DFT results

At the r2SCAN+D4 level, MoO2Cl2 (molybdenum(VI) dichloride dioxide) (No. 9) shows a net magnetization of 0.0 Bohr magnetons per atom.